Compound, System, Theory, Remark, Result
interstitial C at the metastable form of the coincidence interface of Al-terminated θ-CuAl2(001) with N-terminated WC-type TaN(0001), "one solute atom per 1.08 nm², matched at 3:15 surface cells, rotated by 15°, TaN strained by 0.1% and -3.7%", r2SCAN, "not checked against measurements; an idealized interface, with no sites tried inside the TaN; the clean interface may be only metastable; a lower structure may exist; the fracture surfaces are metastable; a lower, rearranged form isn't counted; the conductor would break within itself first", "EFS^seg, bulk CuAl2 interstitial site to CuAl2 fracture surface (negative if bound) -0.66 eV"
interstitial O at the coincidence interface of Al-terminated θ-CuAl2(001) with TiN(001), "0.72 nm² of interface per solute atom, surface cell ratio 1:4, relative rotation 0°, residual TiN strain 0.3% / 0.3%", r2SCAN, "not checked against measurements; an idealized interface, with no sites tried inside the TiN", "free-surface segregation energy from an interstitial site in bulk CuAl2 (negative if bound), solute on the TiN fracture surface 0.77 eV"
interstitial F at the coincidence interface of Al-terminated θ-CuAl2(001) with two sheets of graphene, "one solute atom per 1.08 nm², matched at 3:20 surface cells, rotated by 15°, graphene strained by 3.5% and -0.4%", r2SCAN+rVV10, "not checked against measurements; an idealized interface, with no sites tried inside the graphene", free-surface segregation energy from an interstitial site in bulk CuAl2 (negative if bound) (solute on the graphene fracture surface) 2.27 eV